DFT results

When ZnSnSb2 [I-42d] is calculated with PET-OMat-S (machine-learned potential), the E_form is -0.05 eV atom⁻¹.